{"formula": "TaWN2", "sg": "Imm2", "xc": "PBEsol", "formation energy [eV per atom]": -0.8}
{"formula": "antifluorite dilithium sulfide", "xc": "HSE06@PBE", "calculated band gap [eV]": 4.3}
{"formula": "tetragonal Ge3Si", "sg": "No. 115", "case": "-1.5% biaxial strain in the (001) plane", "xc": "PBEsol", "bulk modulus [GPa]": 82}
{"formula": "CaCN2", "sg": "R-3m", "case": "+1.5% uniaxial strain along [0001]", "xc": "PET-OMat-S (machine-learned potential)", "mean lattice thermal conductivity at 300 K [W/(m K)]": 13.14, "lattice thermal conductivity across the c axis at 300 K [W/(m K)]": 12.88, "lattice thermal conductivity along the c axis at 300 K [W/(m K)]": 13.65, "mean lattice thermal conductivity at 300 K with a single isotope of each element [W/(m K)]": 13.34}